Calculated properties

rSCAN run on NbMo2 (P-3m1, trigonal), +3.6% biaxial strain in the (0001) plane, other dimensions held finished: computed band gap = 0.00 eV
MACE-MPA-0 (machine-learned potential) run on Na2Hf2O5 (P4/mmm, tetragonal) finished: energy of formation = -2.95 eV/atom
RPBE run on Fe7Co4Pt3 (P4/mmm, tetragonal) finished: computed band gap = 0.00 eV
GFN1-xTB (tight binding) run on PdNi3Si4 (Pm, monoclinic), +2% uniaxial strain along [001] (remark: doubtful: it relaxed to a cell whose proportions differ from the given one's by over 8%) finished: volume = 14.5 Å³/atom